Calculated properties

Within CCSD(T)//ωB97X-D3(BJ), the gas-phase dissociative ionization e⁻ + BH2Et → BHEt + H⁺ + 2 e⁻ (remark: not checked against measurements) is found to have a thermochemical reaction threshold ΔE(0 K) of 18.03 eV.
Within B2GP-PLYP-D3(BJ)//ωB97X-D3(BJ), the gas-phase dissociative electron attachment e⁻ + SiF2(OEt) → SiF2⁻ + OEt (remark: not checked against measurements; a structure keeps a stray imaginary mode) is found to have a thermochemical reaction threshold ΔE(0 K) of 2.65 eV.